tetragonal Nb2TiO3 (P4/mmm, no. 123) by r2SCAN -> RMS Fermi velocity v_F,rms 5.29 10⁵ m/s
RbGa7 (R-3m) by r2SCAN -> RMS Fermi velocity v_F,rms 5.05 10⁵ m/s, plasma frequency anisotropy ω_p,mid/ω_p,min 3.6
antiperovskite Mn3InN (Pm-3m) by r2SCAN -> RMS Fermi velocity v_F,rms 4.31 10⁵ m/s, majority-spin plasma frequency squared minus minority-spin plasma frequency squared 3.4 eV²
antiperovskite PdCo3N by r2SCAN -> RMS Fermi velocity v_F,rms 2.05 10⁵ m/s, majority-spin plasma frequency squared minus minority-spin plasma frequency squared 0.3 eV²
La2CBr (P63/mmc) by r2SCAN -> RMS Fermi velocity v_F,rms 4.54 10⁵ m/s, plasma frequency anisotropy ω_p,mid/ω_p,min 7.4
trigonal AlNi2 (P-3m1, no. 164) by r2SCAN -> RMS Fermi velocity v_F,rms 5.05 10⁵ m/s
orthorhombic CuZr2Si4 (Cmcm, no. 63) by r2SCAN -> RMS Fermi velocity v_F,rms 5.17 10⁵ m/s
tetragonal ordered FeGa0.5Al0.5 (I4/mmm, no. 139) by r2SCAN -> RMS Fermi velocity v_F,rms 4.65 10⁵ m/s
tetragonal Al2PdNi2 (I4/mmm, no. 139) by r2SCAN -> RMS Fermi velocity v_F,rms 6.23 10⁵ m/s
tetragonal W3NbTi2O7 (P4mm, no. 99) by r2SCAN -> RMS Fermi velocity v_F,rms 3.45 10⁵ m/s
tetragonal HgPd5Se (P4/mmm, no. 123) by r2SCAN -> RMS Fermi velocity v_F,rms 4.06 10⁵ m/s, plasma frequency anisotropy ω_p,mid/ω_p,min 1.0
tetragonal RhRuMnMo (P4mm, no. 99) by r2SCAN -> RMS Fermi velocity v_F,rms 4.34 10⁵ m/s